Simulation summary

We ran r2SCAN meta-GGA on the Nb-Pd-Sn compound Nb₆PdSn [Cmmm, no. 65] and found that its width of the energy range where the principal components of Re ε differ in sign is 0.00 eV and its avg. Im ε_inter for λ from 800 to 2500 nm is 53.
We ran r2SCAN meta-GGA on the yttrium rhodium indium silicide Y₂Rh₅InSi₂ [P4/mbm, no. 127] and found that its width of the energy range where the principal components of Re ε differ in sign is 0.00 eV and its avg. Im ε_inter for λ from 800 to 2500 nm is 31.